The band of the O-H stretch of hydrogen-bonded OH bonded to Si (2 modes per cell) at the reacting site before the step Hf-O-H* + TiCl4 → Hf-O-TiCl3* + HCl (earlier: HfCl4 binds at O-H and loses Cl as HCl, then H2O replaces the grafted group's Cl with OH, releasing HCl (three times)) on α-cristobalite SiO2(101) with a single-silanol density of 4.9 nm⁻² (1.6 nm² surface cell) was studied in rev-vdW-DF2 (remark: not checked against measurements), where its IR intensity per cell with the field normal to the surface equals 440 km/mol.